Calculated properties

| compound | space group | case | functional | remark | result |
|---|---|---|---|---|---|
| Au | Fm-3m | 90° (edge) 1/2⟨110⟩ dislocation, dislocation with b = 1/2⟨110⟩ lying along ⟨112⟩ in the (111) slip plane, periodic dipole model, 26 Å between cores | PBEsol | not checked against measurements | minimum Voronoi atomic volume deviation from the bulk value in the core region -1.4 %; most positive relative deviation of a core atom's Voronoi cell volume from its bulk value 5.3 %; 25%-to-75% width of the edge component of the disregistry 11.9 Å |
| Co at a (11-22)[1-100] STGB in hcp Ru | - | dopant on Ru site, 1.06 dopant atoms/nm² | PBEsol + Landauer transport | the same calculation in r2SCAN missed its lab check on pure metals' clean boundaries; what a magnetic solute adds depends strongly on the functional; the functionals differ on the solute's moment; may not be converged; its magnetic state is unsure | specific resistance, ↑ spin channel only 0.817 fΩ m²; spin-down specific resistance 0.817 fΩ m² |
| C | Fd-3m | (111) coherent twin boundary, biaxially compressed by 2% in the plane, recurring with a period of 35 Å | TASK on r2SCAN geometries | not checked against measurements; a shift away from the gap comes only from the repetition | computed band-gap shrinkage -0.041 eV; valence band edge shift with respect to the perfect crystal 0.020 eV; ΔEc relative to the perfect crystal (positive = higher in energy) 0.061 eV |
| AlN(10-10), with one NH2 on each top Al and one H on each top N, after replacing 1.1 NH2 per nm² by Cl | - | surface area of 0.93 nm² per cell | rev-vdW-DF2//r2SCAN+rVV10 | - | vacuum level offset between the modified and unmodified surfaces (modified minus unmodified), referenced to the bulk-like region of the slab 0.43 eV |
| TS of the silylation Al(CH3)2Cl(g) + SiH4(g) → Al(SiH3)(CH3)2(g) + HCl(g) | - | singlet PES | ωB97X-D3(BJ) | - | absolute value of the imaginary frequency 470 1/cm; net charge of the first reactant fragment from Hirshfeld population analysis 0.02 e |
| aqueous cleavage of the Si-O bond of Si(OPO(OH)2)(OSiH3)2-OSiH3 (a cluster model of SiO2) by acid hydrolysis with H3O⁺ | - | associative attack at 1 molar etchant, with 3 more water molecules included explicitly | ωB97M-V/SMD//B3LYP-D4 | this method missed its lab check; the change with temperature is unreliable; probably too high, as the hydronium must stay beside the bond | effective activation Gibbs energy at 80 °C (maximum rise above the lowest preceding minimum, reactants included) 81.0 kJ/mol; log10 of the per-bond transition state theory rate in s⁻¹ at 80 °C in 1 M etchant 0.9; effective activation Gibbs energy at 160 °C (maximum rise above the lowest preceding minimum, reactants included) 100.4 kJ/mol; log10 of the per-bond transition state theory rate in s⁻¹ at 160 °C in 1 M etchant 0.9 |
| Si | Fd-3m | brittle cleavage on a (111) plane containing an interstitial hydrogen layer, H coverage 3.9 atoms nm⁻² or 1 per 2 primitive 1×1 cells, no net cell charge, cleavage through a 2.36 Å interlayer gap, H on the relaxed free surface after separation | r2SCAN | may depend on the slab's thickness; may be a surface state | vacuum-referenced binding energy of the highest occupied state of the H-bearing face 4.85 eV |
| bare α-Al2O3(0001) | - | surface Al atom (bonded to 3 O, and to O of the adsorbate; 0.3 Å above the adsorbate-free surface's top heavy atom) beside intact adsorbed CO2, coverage 0.73 per nm² | HSE06 ΔSCF on r2SCAN+rVV10 geometries | - | Al 2p3/2 relative binding energy (substrate line set to zero) 0.49 eV |
| glassy AlOF | - | ligand transfer F* + Hacac → acac* + HF, which hands acac to a top Al atom (originally bonded to 4 F and 2 O), surface area of 1.39 nm² per cell | r2SCAN+rVV10 | this method missed its lab check on barriers; a higher saddle may lie on the way; a lower path may exist; one site of one small amorphous model; other bonds change too; the barrier may be largely the molecule's release from another site; the starting site has a lower form | transition-state energy relative to the adsorbed products 0.13 eV |
| low-density a-InGaZnO4 (ρ = 5.24 g/cm³) | - | O atom (bonded to 1 In and 2 Ga; 2.79 Å from the defect) at an O vacancy holding two H (charge +2; as one H on metal and a hydroxyl; the missing O was bonded to 2 In and 1 Ga; nearest metals Ga at 1.8 Å, In at 2.3 Å, In at 2.4 Å, Ga at 3.2 Å and In at 3.4 Å) | r2SCAN | such values missed their lab check; a learned potential made the glass | ¹⁷O C_Q 5.04 MHz; η (EFG) 0.65 |
| an NbOI2-type monolayer of NbOCl2 | - | at +4% strain along the metal-oxygen chain axis with the other axis held, uniform polarization reversal at fixed lattice | PBEsol | not checked against measurements | switching barrier 179.47 meV per 8-atom cell |
| Ir(111), with a quarter layer of O in fcc hollows (2×2) | - | C atom (bonded to 2 O and C, and to O of the surface) of intact adsorbed CF3COOH, coverage 0.98 per nm² | RPBE ΔSCF on r2SCAN+rVV10 geometries | its lab check passed, but had no case like this; at best metastable, as a reacted form is lower; a bond of the surface opens | BE(C 1s) relative to the Fermi edge with single-line experimental calibration 287.68 eV |